Computed values

r2SCAN predicts that Al3Zr7N11 (space group P31m, No. 157) (wavelength: 555, thickness: 200) has a least plasma energy over polarisations of 0.02 eV, a ratio of the second-greatest to the greatest of the three principal plasma energies of 1, a reflectance at 555 nm of 23 %, a plasmonic quality −ε1/ε2 at 555 nm of 0.03, a lightness L* of 58 and a redness a* of 24.

PBEsol gives HoCoSi (space group Pnma, No. 62) a formation energy of -0.81 eV per atom.

r2SCAN predicts that Cr3O8 (space group Cmmm) has a density of 3.88 g/cm³, an energy above competing phases of 270 meV/atom, a cohesive energy of 4.57 eV/atom and a states at Fermi level of 0.24 per eV per atom.

Boltzmann equation in PET-MAD, on a structure that the potential relaxed and DFT didn't predicts that TlHf2P3O12 (space group R-3c, No. 167) (temperature: 300) has a mean lattice thermal conductivity at 300 K by the Boltzmann equation in a learned potential of 0.98 W/(m K), a lattice thermal conductivity in its best direction at 300 K by the Boltzmann equation in a learned potential of 1.02 W/(m K), a lattice thermal conductivity in its worst direction at 300 K by the Boltzmann equation in a learned potential of 0.96 W/(m K), a ratio of the best direction's lattice thermal conductivity to the worst's at 300 K by the Boltzmann equation in a learned potential of 1.06, a mean lattice thermal conductivity with one isotope of each element at 300 K by the Boltzmann equation in a learned potential of 0.98 W/(m K) and a mean width of the phonons, as a share of their frequency, at 300 K by the Boltzmann equation in a learned potential of 7.08 %.

r2SCAN gives BeGa2O4 (space group Pnma, No. 62) (temperature: 300) a lattice thermal conductivity in its best direction at 300 K by the Boltzmann equation in r2SCAN of 36.06 W/(m K), a mean lattice thermal conductivity with one isotope of each element at 300 K by the Boltzmann equation in r2SCAN of 27.70 W/(m K), a share of the heat-carrying phonons' scattering that is by four-phonon collisions at 300 K by the Boltzmann equation in r2SCAN of 3.5 %, a free path beyond which half of the heat is carried at 300 K by the Boltzmann equation in r2SCAN of 127.4 nm, a lattice thermal conductivity along a at 300 K by the Boltzmann equation in r2SCAN of 18.26 W/(m K) and a lattice thermal conductivity along b at 300 K by the Boltzmann equation in r2SCAN of 36.06 W/(m K).

rev-vdW-DF2 gives Sn(OH)I (space group P21/m, No. 11) a density of 4.83 g/cm³.

r2SCAN+rVV10 predicts that NaLiMnBi3 (space group P4/nmm, No. 129) has a formation energy of -0.24 eV per atom.

r2SCAN+U predicts that TiW3O8 (space group Pm, No. 6) has a theoretical band gap of 1.36 eV.